According to BLYP, the (110) surface plane of Y2IrNi in Fm-3m, cubic (11.9 Å thick film) has a WF of 2.41 eV. According to vdW-DF3-opt1, the (110) surface of MoIr3Al2 in P4/mmm (6.1 Å film) has a WF of 5.03 eV. At the LDA level, the (10-10) surface plane of NbMoSi in P-62m, hexagonal (17.9 Å thick film) shows a WF of 4.58 eV. According to r2SCAN+rVV10, the (10-10) surface plane of MgCu3Ga2 in P63/mmc, hexagonal (3.6 Å thick film) has a WF of 4.45 eV. According to LDA, the (10-10) surface plane of Hf3AuCu2Zn3 in P-62m, hexagonal (12.0 Å thick film) has a WF of 4.13 eV. At the HSE06 level, the (110) surface plane of Rh4PtAl5 in P4/mmm, tetragonal (8.3 Å thick film) shows a WF of 4.75 eV. At the HSEsol level, the (010) surface plane of Nb8Fe in Fmmm, orthorhombic (9.7 Å thick film) shows a WF of 3.98 eV. According to r2SCAN+SOC, the (11-20) surface plane of Ti2VMoC4 in R3m, rhombohedral (6.0 Å thick film) has a WF of 3.99 eV. According to HISS, a thin (10-10)-oriented layer of Hf3RhPd2Al3 (approximately 12 Å thick, indexed in the unit cell of the ordered structure) has a WF of 4.01 eV. According to PBEsol, the (11-20) surface plane of NaZrS2 in R-3m, rhombohedral (7.2 Å thick film) has a WF of 3.62 eV. At the r2SCAN+SOC level, the (10-11) surface plane of PdAu2 in R-3m, rhombohedral (3.7 Å thick film) shows a WF of 5.11 eV. At the HSEsol level, the (010) surface of Ca2Zn3In in Cm (4.5 Å film) shows a WF of 3.22 eV. According to HSE06, the (101) surface plane of FeBi2 in I4/mcm, tetragonal (10.9 Å thick film) has a WF of 4.05 eV. According to r2SCAN, the (001) surface plane of SrPdP in P213, cubic (6.4 Å thick film) has a WF of 3.74 eV. At the PBEsol level, the (010) surface plane of Hf2ZrCoCu2Al3 in Amm2, orthorhombic (16.7 Å thick film) shows a WF of 3.62 eV. At the HSE06 level, a thin (010)-oriented layer of LaNi2Zn5 (~7 Å thick, indexed on the ordered crystal's axes, outermost Zn replaced by Mg) shows a WF of 3.15 eV. According to r2SCAN+SOC, the (0001) surface plane of Mg3Hf3Zr in P63/m, hexagonal (4.9 Å thick film) has a WF of 3.86 eV. According to HSE06, the (110) surface plane of Y5Pd4In in P4/mmm, tetragonal (4.9 Å thick film) has a WF of 3.00 eV. At the r2SCAN level, the (110) surface plane of Ag9Cu in P4/m, tetragonal (13.5 Å thick film) shows a WF of 4.04 eV. According to r2SCAN+SOC, the (0001) surface plane of Ti3Mo2 in R-3m, rhombohedral (4.6 Å thick film) has a WF of 3.65 eV. According to r2SCAN, the (110) surface plane of Rh4CoGa5 in P4/mmm, tetragonal (4.2 Å thick film) (remark: doubtful) has a WF of 4.82 eV. At the PBEsol level, a (101) film of BaCo2Si2 (about 11 Å thick (on the ordered crystal's own axes), with As for the outermost Si) shows a WF of 4.29 eV. According to AM05, the (110) surface plane of Y3ScIn4 in P4/mmm, tetragonal (7.7 Å thick film) has a WF of 3.30 eV. According to HISS+SOC, the (11-20) surface plane of Ta2RuCoSi2 in R-3m, rhombohedral (5.9 Å thick film) has a WF of 4.65 eV. According to PBEsol, the (010) surface plane of PtPdTe2Se2 in P21/c, monoclinic (13.0 Å thick film) has a WF of 4.81 eV. According to r2SCAN, the (110) surface of RhPt4 in I4/m (4.4 Å film) has a WF of 5.57 eV. According to LDA, the (001) surface plane of PtSbAs in P21/c, monoclinic (6.3 Å thick film) has a WF of 5.03 eV. According to PBEsol, the (100) surface plane of Hf2Nb3C2N3 in C2/m, monoclinic (13.8 Å thick film) has a WF of 4.60 eV. According to TM, the (100) surface of Pd2Si in P4/nmm (5.6 Å film) has a WF of 4.57 eV. When Pd2Si (P-62m) is measured, the work function is 5.1 eV (approximate mid-value of reported values). At the HSE06 level, the (110) surface of TiRu3RhAl3 in P4mm (10.6 Å film) shows a WF of 4.62 eV. At the HSE06 level, the (11-20) surface plane of Co2NiCu in P3m1, trigonal (7.4 Å thick film) (remark: doubtful) shows a WF of 4.27 eV. At the PBEsol level, the (010) surface of Rb4Hg2O in C2/m (10.6 Å film) shows a WF of 2.08 eV.